Simulation summary

Task: estimate the r2SCAN result for orthorhombic Li₃Co₄Ni₂Ge₃ (space group Imm2).
Answer: average nearest-neighbor distance around Ni (CN = 8) 2.415 Å

Q: What does PBEsol give for tetragonal CdSiN₂ (space group I-42d) (at 4 GPa)?
A: The volume is 11.5 Å3/atom.